Calculated properties

At the r2SCAN level, Sr2LaIrO6 in P21/c shows a plasma frequency of 0.80 eV, an rms band velocity at the Fermi level of 1.22 ×10⁵ m/s, a ρλ of 106 ×10⁻¹⁶ Ω m², a minimum plasma frequency of 0.70 eV, a Drude plasma energy (maximum over directions) of 0.86 eV and a best-axis ρλ of 89.8 ×10⁻¹⁶ Ω m².